PBEsol run on trigonal Ti3TaIn2 in #164 finished: resistivity at 300 K = 45.1 μΩ cm
PBEsol run on tetragonal Ni2Ga in #140, external pressure of 8 GPa finished: density of states within about 0.2 eV of the Fermi level = 0.694 states/eV per atom
BLYP run on tetragonal SrNi2In2 in #139 finished: formation energy = -0.14 eV/atom
HSE06 run on rhombohedral Pb2CdSnTe4 in #160, uniaxial strain ∥ [0001]: +1% finished: calculated band gap = 0.55 eV
evGW0@PBEsol run on rhombohedral Al2B3N5 in #160, external pressure of 5 GPa finished: calculated band gap = 4.14 eV
r2SCAN run on monoclinic BaPd2Sn2 in #12 (remark: without LO-TO splitting) finished: highest zone-center phonon = 178 cm-1
r2SCAN run on monoclinic TaNb2V2 in #8 finished: mean distance from Nb to its 8 nearest neighbours = 2.783 Å, mean distance from V to its 8 nearest neighbours = 2.723 Å
MACE-MPA-0+D3(BJ) (machine-learned potential) run on monoclinic Mg2Hf2GeO8 in #5 finished: formation energy = -2.95 eV/atom